DFT results

Within PW91, cubic Laves phase Al<sub>2</sub>Lu (space group Fd-3m) is found to have an electronic DOS in a window of about ±0.2 eV centered on the Fermi energy of 0.587 states/eV per atom.
Al<sub>2</sub>PN (space group P-4m2) was studied in GGA-PBE (remark: doubtful), where its electronic DOS in a window of about ±0.2 eV centered on the Fermi energy equals 0.081 states/eV per atom.
CdAg (space group Pm-3m) was studied in RPBE, where its electronic DOS in a window of about ±0.2 eV centered on the Fermi energy equals 0.273 states/eV per atom, its average electron speed at the Fermi level equals 14.26 10⁵ m/s, its Voigt–Reuss–Hill shear modulus equals 14.68 GPa, its polycrystalline Young's modulus (Hill) equals 40.74 GPa, its elastic stiffness constant C<sub>11</sub> equals 63.34 GPa and its elastic stiffness constant C<sub>12</sub> equals 59.04 GPa.
L12 Ag<sub>3</sub>Mg was studied in GGA-PBE, where its electronic DOS in a window of about ±0.2 eV centered on the Fermi energy equals 0.297 states/eV per atom, its average electron speed at the Fermi level equals 12.02 10⁵ m/s, its Voigt–Reuss–Hill shear modulus equals 27.40 GPa, its polycrystalline Young's modulus (Hill) equals 73.58 GPa, its elastic stiffness constant C<sub>11</sub> equals 96.92 GPa and its elastic stiffness constant C<sub>12</sub> equals 68.57 GPa.